First-principles data

Ce-substituted Pca2₁ Hf0.5Zr0.5O2, 6.25% of cation sites ((111) epitaxial film, +1% biaxial strain, alloy modeled by one Hf15Zr15Ce2O64 SQS) was studied in r2SCAN+rVV10, where its effective coordination number of O equals 3.4 and its mean bond length of O equals 2.152 Å.
Within r2SCAN+rVV10, P42/nmc tetragonal Hf0.5Zr0.5O2 containing 6.25% silicon on the metal sites (epitaxial constraint: polar phase (001), biaxial strain -3%, orientation of lowest energy for this phase, 1 SQS, Hf15Zr15Si2O64) (remark: the tetragonal cell is distorted, and is tetragonal only on average) is found to have an effective coordination number of O of 3.0 and a mean bond length of O of 2.061 Å.
Within r2SCAN+rVV10, calcium-doped Hf0.5Zr0.5O2, monoclinic P21/c polymorph, 3.12% cation-site substitution, 1.56% of O sites vacant as compensation (epitaxial constraint: polar phase (001), biaxial strain -1%, orientation of lowest energy for this phase, 1 SQS, Zr16Hf15CaO63) is found to have an effective coordination number of O of 3.4 and a mean bond length of O of 2.124 Å.
Within r2SCAN+rVV10, lanthanum-doped Hf0.5Zr0.5O2, monoclinic P21/c polymorph, 6.25% cation-site substitution, 1.56% of O sites vacant as compensation (epitaxial constraint: polar phase (001), biaxial strain +3%, orientation of lowest energy for this phase, 1 SQS, Hf15Zr15La2O63) is found to have an effective coordination number of O of 3.3 and a mean bond length of O of 2.145 Å.
polar orthorhombic (Pca21) Hf0.5Zr0.5O2 with Be on 3.12% of the cation sites and compensating vacancies on 1.56% of the O sites ((001) film at +2% biaxial strain, one quasi-random Zr16Hf15BeO63 cell) was studied in r2SCAN+rVV10, where its effective coordination number of O equals 3.2 and its mean bond length of O equals 2.117 Å.
nonpolar orthorhombic Pbcn HfO2 co-doped with 6.25 cat.% La and 6.25 cat.% Sc and charge-compensated by vacancies on 3.12% of the oxygen sites (stress-free, Hf28La2Sc2O62 SQS supercell, one configuration) was studied in r2SCAN+rVV10, where its effective coordination number of O equals 2.8 and its mean bond length of O equals 2.082 Å.